Nb<sub>5</sub>Hf<sub>3</sub>C<sub>7</sub>N [Amm2, No. 38]
functional: r2SCAN
ρ: 9.844 g/cm3
⟨d<sub>NN</sub>⟩: 2.236 Å
lattice parameter a: 4.518 Å
cell length b: 6.399 Å
lattice parameter c: 12.81 Å
avg. distance from N to its 6 NNs: 2.289 Å

PtCuLa<sub>4</sub>O<sub>8</sub> [Cmmm, No. 65]
functional: PBEsol
ρ: 7.799 g/cm3
⟨d<sub>NN</sub>⟩: 2.197 Å
lattice parameter a: 5.654 Å
cell length b: 12.55 Å
lattice parameter c: 5.655 Å
avg. distance from Cu to its 4 NNs: 1.974 Å

LiNa<sub>3</sub>H<sub>4</sub> [Pm-3m, No. 221]
functional: PBEsol
ρ: 1.339 g/cm3
⟨d<sub>NN</sub>⟩: 2.314 Å
lattice parameter a: 4.628 Å
avg. distance from Li to its 6 NNs: 2.314 Å
avg. distance from Na to its 6 NNs: 2.314 Å

Pt<sub>2</sub>Co<sub>5</sub>Fe<sub>7</sub> [Cmmm, No. 65]
functional: PBE
ρ: 10.28 g/cm3
⟨d<sub>NN</sub>⟩: 2.474 Å
lattice parameter a: 4.129 Å
cell length b: 30.06 Å
lattice parameter c: 2.801 Å
avg. distance from Pt to its 14 NNs: 2.804 Å

AlLaSe<sub>3</sub> [R3c, No. 161]
functional: PBE
ρ: 4.155 g/cm3
⟨d<sub>NN</sub>⟩: 2.463 Å
lattice parameter a: 7.130 Å
lattice parameter c: 21.94 Å
avg. distance from Al to its 3 NNs: 2.324 Å

Al<sub>3</sub>As<sub>2</sub>P [Cmc2<sub>1</sub>, No. 36]
functional: PBE
ρ: 3.199 g/cm3
⟨d<sub>NN</sub>⟩: 2.419 Å
lattice parameter a: 11.98 Å
cell length b: 6.916 Å
lattice parameter c: 6.559 Å
avg. distance from P to its 4 NNs: 2.394 Å

Al<sub>3</sub>GaTi<sub>3</sub>Zr [Pm, No. 6]
functional: PBE
ρ: 4.730 g/cm3
⟨d<sub>NN</sub>⟩: 2.817 Å
lattice parameter a: 5.754 Å
cell length b: 2.889 Å
lattice parameter c: 8.140 Å
β angle of the conventional unit cell: 90.03 degrees

Ge<sub>3</sub>Hf<sub>2</sub>SiN<sub>8</sub> [C2, No. 5]
functional: LDA
ρ: 7.741 g/cm3
⟨d<sub>NN</sub>⟩: 1.834 Å
lattice parameter a: 9.372 Å
cell length b: 7.077 Å
lattice parameter c: 5.937 Å
β angle of the conventional unit cell: 128.8 degrees